bare Cu(110), ordered monolayer of the carboxylic acid C13H26O2 (R-COOH → RCOO* + ½ H2, R = dodecyl), 4.46 molecules per nm², 2 per cell; rev-vdW-DF2 (remark: not checked against measurements); work function of the unfunctionalized surface 4.73 eV
N2H4* → NH2NH* + H* on Ru(10-15) precovered with 8.9 O/nm², surface cell area 1.35 nm²; optB88-vdW//rev-vdW-DF2 (remark: not checked against measurements; the layer rearranges into a higher form than its reference, and a lower one may exist; the search may have missed a lower arrangement of the layer); ΔE of reaction with adsorbates at infinite separation 0.68 eV